Simulation summary

N2H4* → NH2NH* + H* on Ru(0001) precovered with 2.9 PF3/nm², 1.02 nm² cell
functional: rev-vdW-DF2
remark: this method missed its lab check on clean surfaces' barriers; any barrier to entering the layer is left out
apparent activation energy relative to the gas-phase reactant: -1.03 eV

reaction Ir(MeCp)(cod)* → Ir(cyclo[C(CH2)CHCHCHCH])(cod)* + H* on Ir(211) precovered with 7.7 O per nm², 1.82 nm² cell, cod: 1,5-cyclooctadiene
functional: optB88-vdW//rev-vdW-DF2
remark: the same calculation in rev-vdW-DF2 missed its lab check on clean surfaces' barriers
apparent activation energy relative to the gas-phase reactant: -1.24 eV

surface reaction MoO<sub>2</sub>I<sub>2</sub>_ads → MoO<sub>2</sub>I_ads + I_ads on Mo(110) with 10.7 × 10¹⁴ cm⁻² of preadsorbed CO, lateral cell area: 1.12 nm²
functional: RPBE//rev-vdW-DF2
remark: the barrier may be too high, as the path starts above the reactants' lowest state; the saddle has no imaginary mode on a rigid slab; the layer rearranges into a higher form than its reference, and a lower one may exist
apparent activation energy relative to the gas-phase reactant: 3.33 eV
transition-state destabilization relative to the clean surface, both energies referenced to the gas (positive = less stable): 7.02 eV

the reaction Rh(C2H4)2(Cp)* → Rh(C2H4)2* + (Cp)* on Rh(111) precovered with 5.1 O per nm², 1.57 nm² cell
functional: RPBE//rev-vdW-DF2
remark: any barrier to entering the layer is left out; only an estimate, as no saddle converged
apparent activation energy relative to the gas-phase reactant: 1.49 eV